Simulation summary

[G0W0@ωB97X-D3(BJ)//ωB97X-D3(BJ)] gaseous GeCl3(OPh), name: trichloro(phenoxy)germane: binding energy of occupied level 19, counted from the highest, with levels of like energy grouped = 18.6 eV
[G0W0@ωB97X-D3(BJ)//ωB97X-D3(BJ)] gaseous MoCl5(OMe2), name: pentachloro(dimethyl ether)molybdenum (remark: not checked against measurements): binding energy of occupied level 19, counted from the highest, with levels of like energy grouped = 17.9 eV, binding energy of occupied level 20, counted from the highest, with levels of like energy grouped = 22.5 eV, binding energy of occupied level 21, counted from the highest, with levels of like energy grouped = 24.2 eV, binding energy of occupied level 22, counted from the highest, with levels of like energy grouped = 24.5 eV, binding energy of occupied level 23, counted from the highest, with levels of like energy grouped = 24.8 eV, binding energy of occupied level 24, counted from the highest, with levels of like energy grouped = 25.2 eV